First-principles data

We ran PBE on CaSn [#63] and found that its electronic density of states near the Fermi level (within about 0.2 eV) is 0.486 states/eV per atom.

We ran PBE on La2NiGaSb4 [#115] and found that its electronic density of states near the Fermi level (within about 0.2 eV) is 0.402 states/eV per atom.